First-principles data

ordered ZnTe0.25Se0.75 [I-42m], V_Se^{×}, selenium-rich environment
functional: r2SCAN+rVV10
defect formation energy: 3.76 eV

211 MAX phase Nb2AlC, V_C^{×}, carbon-rich environment
functional: DFT (r2SCAN)
defect formation energy: 2.47 eV

V2RuGe [F-43m], v_V^{×}, vanadium-rich environment
functional: DFT (r2SCAN)
defect formation energy: 0.23 eV

orthorhombic CaSnO3, V_O^{×}, oxygen-rich environment
functional: DFT (r2SCAN)
defect formation energy: 4.81 eV

CdI2-type GeTe2, V_Ge^{×}, germanium-rich environment
functional: r2SCAN+rVV10
defect formation energy: 1.26 eV

Mg2AsN3 [Cmc21], neutral N vacancy, N-rich
functional: DFT (r2SCAN)
defect formation energy: 2.31 eV

UTa2O7 [Imma], V_O^{×}, oxygen-rich environment
functional: r2SCAN+U
defect formation energy: 5.29 eV

ZrTiInN [P-3m1], neutral N vacancy, N-rich
functional: DFT (r2SCAN)
defect formation energy: 4.70 eV